Relaxed structures from a DFT study of Te on Si's site at the 90° Shockley partial in Si (Fd-3m)

They can include metastable forms and reference structures, such as a clean host or a free molecule. Learned potentials proposed many of the starting structures, and made any amorphous part.

The defect in the dipole's cell (Si575Te, charge +2), relaxed in r2SCAN:
576
Lattice="18.8433 -18.9121 -0.0004 21.0148 18.9121 -0.0003 0 0 15.3992" pbc="T T T"
Si 16.451 -12.981 0.038
Si 23.085 -12.981 0.042
Si 18.669 -12.198 0.035
Si 25.259 -12.141 0.039
Si 11.925 -9.85 0.03
Si 7.472 -6.649 0.047
Si 9.703 -5.787 0.043
Si 30.661 3.454 0.022
Si 30.691 5.848 0.02
Si 32.934 6.66 0.035
Si 26.247 9.063 0.002
Si 28.484 9.867 0.029
Si 15.177 12.147 0.034
Si 21.763 12.2 0.027
Si 17.369 12.931 0.009
Si 23.974 12.996 0.041
Si 21.009 -16.146 0.089
Si 16.56 -15.338 0.075
Si 9.695 -3.371 0.064
Si 31.897 -2.934 0.097
Si 5.074 -2.746 0.099
Si 38.094 -0.42 0.116
Si 35.356 2.772 0.073
Si 8.64 2.898 0.126
Si 4.343 3.577 0.095
Si 23.882 15.355 0.076
Si 19.471 16.129 0.065
Si 4.744 -0.391 0.249
Si 2.49 0.409 0.17
Si 32.142 -0.655 0.483
Si 9.086 0.621 0.527
Si 11.354 0.627 1.423
Si 15.736 -0.399 1.694
Si 24.659 0.405 1.729
Si 13.145 -3.475 1.823
Si 19.89 -3.55 1.836
Si 26.463 -3.542 1.848
Si 15.445 -2.745 1.822
Si 22.127 -2.741 1.833
Si 22.398 -0.39 1.769
Si 28.887 -0.428 1.753
Si 17.997 0.39 1.762
Si 18.274 2.738 1.822
Si 24.948 2.752 1.841
Si 11.768 2.909 1.784
Si 20.508 3.544 1.838
Si 13.982 3.593 1.806
Si 14.045 5.931 1.847
Si 15.266 -9.87 1.924
Si 21.948 -9.836 1.92
Si 28.512 -9.799 1.873
Si 17.504 -9.076 1.915
Si 24.146 -9.023 1.914
Si 30.721 -6.794 1.873
Si 17.545 -6.707 1.877
Si 24.172 -6.676 1.88
Si 13.081 -5.856 1.877
Si 19.78 -5.911 1.872
Si 26.382 -5.89 1.868
Si 28.681 -2.788 1.878
Te 34.551 -0.534 1.88
Si 27.24 3.499 1.852
Si 20.622 5.902 1.873
Si 27.317 5.876 1.892
Si 16.252 6.692 1.87
Si 22.852 6.698 1.885
Si 9.679 6.798 1.863
Si 16.28 9.034 1.911
Si 22.895 9.06 1.919
Si 11.894 9.802 1.869
Si 18.478 9.832 1.916
Si 25.124 9.85 1.931
Si 17.695 -16.136 2.004
Si 19.895 -15.343 2.006
Si 19.784 -12.988 1.964
Si 15.271 -12.257 1.954
Si 21.984 -12.191 1.961
Si 10.806 -9.026 1.953
Si 10.824 -6.621 1.956
Si 32.914 -6.043 1.98
Si 6.318 -5.883 1.977
Si 6.248 -3.512 2.012
Si 35.067 -3.071 1.978
Si 8.468 -2.648 2.024
Si 31.699 2.666 2.012
Si 5.434 2.77 2.03
Si 34.056 3.386 1.988
Si 7.562 3.663 2.038
Si 34.045 5.812 1.963
Si 7.501 5.994 1.969
Si 29.573 6.645 1.957
Si 29.598 9.046 1.956
Si 18.456 12.185 1.953
Si 25.108 12.219 1.962
Si 20.652 12.981 1.961
Si 20.56 15.334 1.997
Si 22.748 16.148 2.009
Si 32.85 -3.719 2.068
Si 1.43 -0.404 2.093
Si 39.042 0.421 2.075
Si 5.806 0.424 2.199
Si 31.055 0.379 2.249
Si 8.085 -0.311 2.387
Si 12.37 -0.306 3.418
Si 14.663 0.402 3.595
Si 27.791 0.376 3.646
Si 12.024 -2.648 3.739
Si 19.071 -0.406 3.693
Si 25.581 -0.394 3.71
Si 21.324 0.404 3.705
Si 14.988 2.745 3.723
Si 10.767 3.759 3.735
Si 18.624 -9.852 3.844
Si 25.219 -9.823 3.843
Si 14.157 -9.057 3.844
Si 20.841 -9.057 3.838
Si 27.415 -9.05 3.8
Si 14.192 -6.674 3.805
Si 20.87 -6.7 3.802
Si 27.415 -6.73 3.791
Si 29.635 -6.058 3.791
Si 16.445 -5.909 3.796
Si 23.084 -5.895 3.799
Si 29.642 -3.753 3.784
Si 16.546 -3.545 3.753
Si 23.178 -3.542 3.766
Si 18.807 -2.757 3.757
Si 25.393 -2.748 3.762
Si 28.296 2.698 3.818
Si 21.591 2.755 3.761
Si 17.21 3.531 3.751
Si 23.848 3.55 3.771
Si 17.317 5.887 3.791
Si 23.957 5.912 3.807
Si 10.771 6.064 3.776
Si 12.99 6.738 3.776
Si 19.531 6.687 3.802
Si 26.207 6.686 3.823
Si 19.571 9.044 3.838
Si 12.993 9.059 3.799
Si 15.197 9.813 3.844
Si 21.784 9.841 3.848
Si 21.004 -16.151 3.939
Si 16.532 -15.361 3.915
Si 16.431 -12.999 3.884
Si 23.077 -12.99 3.892
Si 18.654 -12.213 3.88
Si 25.25 -12.157 3.887
Si 11.92 -9.86 3.871
Si 7.474 -6.651 3.897
Si 9.704 -5.788 3.892
Si 9.697 -3.372 3.913
Si 5.073 -2.747 3.949
Si 35.31 2.762 3.926
Si 4.337 3.57 3.944
Si 30.673 5.833 3.913
Si 32.922 6.645 3.888
Si 26.247 9.064 3.853
Si 28.485 9.864 3.882
Si 15.171 12.144 3.903
Si 21.762 12.2 3.885
Si 17.35 12.957 3.889
Si 23.973 12.995 3.892
Si 23.88 15.353 3.929
Si 19.452 16.135 3.929
Si 31.762 -2.87 3.987
Si 37.933 -0.43 3.963
Si 2.488 0.406 4.024
Si 8.641 2.898 3.976
Si 30.626 3.434 3.959
Si 17.288 15.312 3.982
Si 4.744 -0.393 4.1
Si 35.688 0.432 4.161
Si 31.164 -0.62 4.404
Si 9.09 0.621 4.376
Si 11.357 0.627 5.272
Si 28.949 -0.646 5.376
Si 15.737 -0.4 5.545
Si 17.999 0.388 5.615
Si 24.572 0.423 5.644
Si 11.768 2.91 5.634
Si 28.512 -9.798 5.723
Si 30.727 -6.792 5.726
Si 17.551 -6.697 5.727
Si 24.145 -6.707 5.729
Si 13.082 -5.858 5.726
Si 19.783 -5.907 5.724
Si 26.348 -5.944 5.713
Si 26.393 -3.613 5.689
Si 13.147 -3.477 5.672
Si 19.886 -3.549 5.69
Si 28.6 -2.933 5.681
Si 15.446 -2.745 5.672
Si 22.118 -2.742 5.691
Si 22.344 -0.389 5.657
Si 18.274 2.736 5.673
Si 24.922 2.763 5.71
Si 20.508 3.543 5.69
Si 27.209 3.525 5.738
Si 13.982 3.593 5.655
Si 14.044 5.931 5.697
Si 20.622 5.901 5.724
Si 16.252 6.69 5.721
Si 22.852 6.697 5.737
Si 9.68 6.799 5.713
Si 11.897 9.804 5.724
Si 17.676 -16.143 5.849
Si 13.075 -13.014 5.818
Si 19.771 -12.998 5.811
Si 15.304 -12.213 5.807
Si 21.971 -12.204 5.808
Si 21.933 -9.851 5.769
Si 15.284 -9.842 5.773
Si 17.517 -9.06 5.765
Si 10.807 -9.03 5.801
Si 24.129 -9.047 5.763
Si 10.826 -6.624 5.804
Si 32.905 -5.988 5.818
Si 6.32 -5.885 5.827
Si 27.306 5.894 5.76
Si 7.501 5.994 5.818
Si 29.565 6.654 5.829
Si 16.279 9.032 5.764
Si 22.896 9.059 5.769
Si 29.596 9.051 5.815
Si 18.476 9.833 5.767
Si 25.124 9.85 5.782
Si 18.451 12.185 5.812
Si 25.11 12.219 5.812
Si 20.644 12.991 5.811
Si 19.88 -15.352 5.851
Si 32.841 -3.654 5.892
Si 6.25 -3.513 5.86
Si 34.972 -2.779 5.873
Si 8.47 -2.648 5.872
Si 1.393 -0.408 5.919
Si 38.979 0.407 5.91
Si 31.916 2.687 5.874
Si 5.435 2.77 5.878
Si 34.146 3.525 5.857
Si 7.563 3.663 5.887
Si 20.552 15.347 5.86
Si 22.744 16.149 5.858
Si 34.543 -0.443 6.013
Si 5.813 0.425 6.044
Si 8.089 -0.311 6.235
Si 32.265 0.349 6.203
Si 12.371 -0.306 7.268
Si 28.001 0.319 7.356
Si 14.663 0.402 7.446
Si 25.714 -0.399 7.497
Si 27.415 -6.734 7.64
Si 29.635 -6.057 7.642
Si 16.447 -5.906 7.648
Si 29.636 -3.754 7.62
Si 16.544 -3.543 7.606
Si 23.186 -3.536 7.619
Si 18.804 -2.757 7.613
Si 25.405 -2.745 7.605
Si 12.025 -2.648 7.589
Si 19.053 -0.405 7.561
Si 21.296 0.408 7.584
Si 14.986 2.747 7.574
Si 28.367 2.665 7.62
Si 21.583 2.757 7.621
Si 17.209 3.529 7.601
Si 23.837 3.558 7.637
Si 10.766 3.758 7.585
Si 17.316 5.883 7.64
Si 10.771 6.063 7.627
Si 12.991 6.737 7.627
Si 16.446 -12.988 7.736
Si 23.075 -12.992 7.739
Si 18.663 -12.203 7.732
Si 25.248 -12.159 7.736
Si 11.923 -9.847 7.726
Si 18.63 -9.843 7.695
Si 25.217 -9.826 7.692
Si 14.162 -9.05 7.695
Si 20.846 -9.052 7.69
Si 27.415 -9.053 7.651
Si 14.193 -6.669 7.656
Si 20.875 -6.694 7.654
Si 7.474 -6.648 7.749
Si 23.089 -5.892 7.651
Si 9.706 -5.788 7.741
Si 23.952 5.918 7.665
Si 19.53 6.686 7.651
Si 26.202 6.696 7.684
Si 32.934 6.666 7.742
Si 19.572 9.043 7.686
Si 12.994 9.057 7.65
Si 26.246 9.071 7.709
Si 15.192 9.827 7.687
Si 21.783 9.843 7.696
Si 28.485 9.869 7.738
Si 15.165 12.162 7.734
Si 21.761 12.202 7.729
Si 17.34 12.987 7.73
Si 23.973 12.998 7.738
Si 21 -16.151 7.782
Si 16.544 -15.348 7.77
Si 9.698 -3.372 7.761
Si 31.763 -2.88 7.83
Si 5.075 -2.745 7.794
Si 37.931 -0.404 7.844
Si 2.478 0.405 7.848
Si 35.343 2.763 7.781
Si 8.64 2.899 7.825
Si 30.699 3.39 7.779
Si 4.334 3.569 7.79
Si 30.701 5.806 7.751
Si 17.25 15.34 7.778
Si 23.883 15.356 7.776
Si 19.423 16.153 7.778
Si 4.737 -0.392 7.932
Si 35.672 0.406 7.883
Si 31.313 -0.602 8.237
Si 9.091 0.622 8.224
Si 11.356 0.628 9.122
Si 29.057 -0.611 9.19
Si 15.731 -0.399 9.402
Si 24.668 0.406 9.45
Si 26.427 -3.585 9.533
Si 13.145 -3.475 9.524
Si 19.895 -3.544 9.542
Si 28.643 -2.895 9.521
Si 15.444 -2.745 9.525
Si 22.131 -2.737 9.542
Si 22.405 -0.389 9.488
Si 17.989 0.39 9.477
Si 18.268 2.738 9.527
Si 24.957 2.753 9.545
Si 11.767 2.91 9.485
Si 20.501 3.545 9.545
Si 13.98 3.596 9.508
Si 14.042 5.935 9.55
Si 15.29 -9.835 9.624
Si 21.943 -9.842 9.619
Si 28.513 -9.798 9.574
Si 17.522 -9.054 9.616
Si 24.139 -9.036 9.613
Si 30.733 -6.79 9.575
Si 17.556 -6.692 9.578
Si 24.16 -6.693 9.579
Si 13.082 -5.855 9.577
Si 19.789 -5.902 9.576
Si 26.366 -5.923 9.562
Si 27.256 3.493 9.553
Si 20.619 5.901 9.574
Si 27.325 5.872 9.594
Si 16.251 6.692 9.566
Si 22.847 6.702 9.589
Si 9.679 6.799 9.564
Si 16.279 9.034 9.601
Si 22.894 9.063 9.619
Si 11.897 9.807 9.575
Si 18.476 9.837 9.61
Si 25.121 9.857 9.633
Si 18.452 12.19 9.64
Si 17.697 -16.139 9.696
Si 19.893 -15.344 9.701
Si 13.085 -13.008 9.668
Si 19.784 -12.989 9.661
Si 15.313 -12.206 9.656
Si 21.981 -12.196 9.659
Si 10.809 -9.023 9.653
Si 10.825 -6.619 9.656
Si 32.914 -5.989 9.664
Si 6.318 -5.878 9.675
Si 32.862 -3.656 9.729
Si 6.25 -3.508 9.708
Si 34.992 -2.77 9.705
Si 8.471 -2.648 9.721
Si 39.051 0.416 9.736
Si 31.952 2.661 9.729
Si 5.432 2.77 9.726
Si 34.17 3.533 9.697
Si 7.56 3.663 9.737
Si 7.5 5.994 9.668
Si 29.583 6.637 9.665
Si 29.603 9.042 9.659
Si 25.108 12.224 9.66
Si 20.647 12.992 9.654
Si 20.554 15.347 9.687
Si 22.746 16.15 9.702
Si 1.434 -0.402 9.767
Si 34.618 -0.423 9.827
Si 5.806 0.424 9.884
Si 8.085 -0.311 10.078
Si 32.346 0.324 10.093
Si 12.364 -0.306 11.12
Si 28.069 0.327 11.201
Si 25.768 -0.393 11.344
Si 14.654 0.402 11.298
Si 12.022 -2.648 11.44
Si 19.081 -0.404 11.403
Si 21.34 0.404 11.419
Si 14.984 2.745 11.424
Si 10.765 3.76 11.435
Si 18.639 -9.836 11.545
Si 25.223 -9.819 11.543
Si 14.166 -9.045 11.545
Si 20.854 -9.044 11.54
Si 27.42 -9.044 11.501
Si 14.196 -6.665 11.507
Si 20.886 -6.687 11.505
Si 27.425 -6.723 11.49
Si 29.645 -6.044 11.491
Si 16.45 -5.902 11.498
Si 23.101 -5.883 11.501
Si 29.656 -3.738 11.468
Si 16.549 -3.54 11.456
Si 23.207 -3.527 11.468
Si 18.811 -2.754 11.462
Si 25.432 -2.734 11.454
Si 28.389 2.672 11.469
Si 21.595 2.756 11.462
Si 17.205 3.533 11.452
Si 23.852 3.549 11.47
Si 17.313 5.889 11.489
Si 23.958 5.912 11.506
Si 10.77 6.065 11.478
Si 12.988 6.745 11.481
Si 19.529 6.687 11.499
Si 26.208 6.687 11.516
Si 19.572 9.041 11.527
Si 12.992 9.068 11.506
Si 15.198 9.815 11.53
Si 21.783 9.844 11.545
Si 21.006 -16.147 11.635
Si 16.565 -15.336 11.617
Si 16.46 -12.978 11.584
Si 23.08 -12.987 11.591
Si 18.674 -12.194 11.581
Si 25.252 -12.153 11.588
Si 11.926 -9.842 11.577
Si 7.472 -6.645 11.594
Si 9.704 -5.787 11.593
Si 9.695 -3.371 11.613
Si 5.077 -2.745 11.644
Si 35.797 0.428 11.634
Si 35.371 2.773 11.617
Si 30.723 3.39 11.618
Si 4.339 3.573 11.643
Si 30.712 5.809 11.599
Si 32.943 6.673 11.589
Si 26.247 9.066 11.55
Si 28.484 9.872 11.576
Si 15.182 12.144 11.566
Si 21.763 12.202 11.573
Si 17.356 12.974 11.568
Si 23.974 12.998 11.588
Si 17.281 15.324 11.594
Si 23.885 15.357 11.62
Si 19.448 16.149 11.614
Si 31.794 -2.896 11.676
Si 38.018 -0.402 11.661
Si 2.505 0.411 11.699
Si 8.638 2.9 11.675
Si 4.753 -0.389 11.788
Si 31.381 -0.622 12.126
Si 9.081 0.622 12.075
Si 11.349 0.627 12.972
Si 29.121 -0.587 13.06
Si 15.734 -0.399 13.245
Si 22.431 -0.387 13.338
Si 17.995 0.39 13.314
Si 24.705 0.405 13.3
Si 11.764 2.908 13.334
Si 28.516 -9.788 13.425
Si 30.733 -6.76 13.436
Si 17.56 -6.688 13.428
Si 24.17 -6.684 13.43
Si 13.082 -5.856 13.427
Si 19.794 -5.898 13.425
Si 26.379 -5.91 13.412
Si 26.45 -3.571 13.387
Si 13.145 -3.475 13.374
Si 19.903 -3.54 13.39
Si 28.667 -2.864 13.369
Si 15.444 -2.745 13.373
Si 22.143 -2.733 13.389
Si 18.274 2.739 13.372
Si 24.955 2.755 13.388
Si 20.508 3.545 13.388
Si 27.243 3.505 13.385
Si 13.979 3.592 13.356
Si 14.043 5.93 13.396
Si 20.621 5.903 13.421
Si 27.319 5.881 13.436
Si 16.25 6.693 13.419
Si 22.852 6.698 13.433
Si 9.681 6.806 13.415
Si 11.895 9.828 13.432
Si 17.7 -16.135 13.549
Si 13.098 -12.994 13.515
Si 19.785 -12.986 13.514
Si 15.324 -12.197 13.504
Si 21.984 -12.191 13.511
Si 15.295 -9.829 13.474
Si 21.948 -9.837 13.471
Si 10.809 -9.025 13.504
Si 17.527 -9.05 13.465
Si 24.145 -9.028 13.464
Si 10.825 -6.62 13.507
Si 32.938 -6.026 13.501
Si 6.318 -5.882 13.525
Si 32.911 -3.707 13.545
Si 35.032 -2.798 13.517
Si 34.785 -0.435 13.538
Si 34.192 3.55 13.533
Si 7.503 5.999 13.52
Si 29.571 6.661 13.492
Si 16.279 9.035 13.454
Si 22.895 9.06 13.466
Si 29.598 9.056 13.499
Si 18.481 9.823 13.456
Si 25.124 9.85 13.479
Si 18.464 12.169 13.476
Si 25.108 12.22 13.51
Si 20.653 12.985 13.503
Si 20.568 15.34 13.526
Si 19.897 -15.34 13.555
Si 6.248 -3.511 13.56
Si 8.467 -2.647 13.573
Si 1.459 -0.4 13.617
Si 39.086 0.423 13.574
Si 31.977 2.699 13.581
Si 5.435 2.773 13.579
Si 7.563 3.667 13.589
Si 22.756 16.15 13.551
Si 5.806 0.426 13.746
Si 32.589 0.392 13.833
Si 8.084 -0.31 13.935
Si 12.366 -0.306 14.967
Si 28.13 0.346 15.083
Si 14.659 0.402 15.144
Si 19.072 -0.404 15.243
Si 25.805 -0.393 15.204
Si 27.447 -6.685 15.345
Si 16.447 -5.906 15.347
Si 23.102 -5.88 15.35
Si 16.547 -3.543 15.304
Si 23.212 -3.524 15.318
Si 18.807 -2.755 15.307
Si 25.442 -2.731 15.307
Si 12.022 -2.648 15.289
Si 21.326 0.405 15.251
Si 35.927 0.46 15.335
Si 14.987 2.746 15.272
Si 28.362 2.701 15.303
Si 21.594 2.756 15.31
Si 17.209 3.532 15.3
Si 23.852 3.55 15.317
Si 10.766 3.758 15.285
Si 17.316 5.888 15.339
Si 10.772 6.063 15.326
Si 12.991 6.737 15.326
Si 12.995 9.057 15.347
Si 18.635 -9.839 15.396
Si 25.234 -9.803 15.394
Si 14.162 -9.051 15.395
Si 20.852 -9.045 15.39
Si 27.435 -9.016 15.353
Si 14.194 -6.67 15.357
Si 20.885 -6.687 15.354
Si 29.667 -5.961 15.354
Si 29.675 -3.621 15.351
Si 23.958 5.912 15.355
Si 19.531 6.688 15.351
Si 26.208 6.685 15.368
Si 19.571 9.045 15.384
Si 15.198 9.815 15.388
Si 21.784 9.841 15.395
Si 17.316 15.274 15.397
